* hafnium adatom on rhodium (111): DFT-PBEsol (remark: the same calculation in r2SCAN+rVV10 missed its lab check on barriers) hopping barrier along the easiest diffusion direction 0.324 eV